Computed values

Within DFT-r2SCAN, a neutral Cs interstitial in Cs2TaOCl5 (I4mm) (36-atom cell) (remark: doubtful) is found to have a net spin magnetisation per cell of 0.039 μ_B and a maximum site-projected spin moment of 0.153 μ_B.